Simulation summary

With HSE06+D3(BJ), we obtain for Br1 Cl2 I3 Y2 in P1 (cell parameters taken from Sc2Cl2I3Br) a lowest optical-branch frequency at the BZ center (negative for an imaginary mode) of 46.55 cm⁻¹.

With r2SCAN+D4, we obtain for Be2CdZn2Te5 in I-4m2 a CBM effective mass of 0.23 m_e.

With DFT (LDA), we obtain for Sc2In2AlN5 in C2/m a computed minimum direct energy gap of 1.537 eV.

Calculations on Ge1 Li2 O4 Rb2 in C2/m with DFT-r2SCAN yield a density ρ of 4.787 g/cc, a mean nearest-neighbor separation of 2.076 angstrom, an a-axis lattice constant of 11.71 angstrom, a b of 3.193 angstrom, a unit cell dimension c of 6.312 angstrom and a β (conventional cell) of 109.0 deg.

With DFT-r2SCAN, we obtain for Ba2 La1 O6 Ta1 in R-3 (uniaxially strained by +1.6% along [1-100]) (remark: doubtful: the cells may differ in a second way, such as a distortion that only some of them made, so their differences needn't come from the stated change) a lowest optical-branch frequency at the BZ center (negative for an imaginary mode) of 67.36 cm⁻¹.

Calculations on Mg2SeTe in R-3m with DFT-r2SCAN yield an a-axis lattice constant of 4.037 angstrom, a unit cell dimension c of 19.79 angstrom, a density ρ of 4.551 g/cc and a mean nearest-neighbor separation of 2.825 angstrom.

Calculations on Cs1 H1 K1 Sb1 in P3m1 with MACE-MPA-0 (machine-learned potential) yield an elastic constant C44 of 5.97 GPa, a Poisson's ratio (Voigt–Reuss–Hill average) of 0.289, a longitudinal sound speed in the polycrystalline material of 2.562 km s⁻¹, an aggregate shear-wave velocity V_S of 1.395 km s⁻¹ and a θ_D from elastic constants of 138.0 K.

Calculations on Cd1 K2 S4 Si1 in C2 with DFT-PBEsol (remark: doubtful: it relaxed to a cell whose proportions differ from the given one's by over 8%) yield a lowest optical-branch frequency at the BZ center (negative for an imaginary mode) of 58.31 cm⁻¹, an ε_∞ (isotropic average) of 4.435 and a n_avg (long-wavelength limit, mean over directions) of 2.106.

Calculations on C3 Hf1 Mo1 Ti1 in Imm2 with vdW-DF-C09 yield a computed band gap of 0.00 eV.

With DFT-r2SCAN, we obtain for Bi2 Cd2 Sr1 in P-3m1 an average DOS within approximately ±0.2 eV of the Fermi level of 0.048 states/eV per atom.

Calculations on h-BN in P63/mmc (+2.4% uniaxial strain along [1-100]) with DFT (LDA) yield a total energy per atom referenced to zero strain of 13.29 meV per atom and a uniaxial tensile stress (negative in compression) of 20.81 GPa.

With PET-MAD-S 1.6 (machine-learned potential), we obtain for C1 Ge3 Ta1 in Pm-3m a mean atomic volume of 15.2 A^3/atom.

With rVV10, we obtain for ordered CdS0.5Te0.5 in R-3m (at a pressure of 2 GPa) an average DOS within approximately ±0.2 eV of the Fermi level of 0.268 states/eV per atom and a ⟨v_F⟩ of 5.060 10⁵ m/s.

Calculations on Cs3 O4 V1 in Imm2 (cell parameters taken from Tl3VO4) with HISS yield a computed band gap of 6.34 eV.

With PBEsol+D3(BJ), we obtain for Na2Mg2SbBi in P4mm (remark: doubtful: it includes the strain energy of another functional's geometry) an E_form of -0.45 eV per atom.

With DFT-HSE06, we obtain for As1 Ga1 N1 Sb1 in Pmn21 a computed minimum direct energy gap of 1.126 eV and a hole eff. mass (directional harmonic avg.) of 0.451 m_e.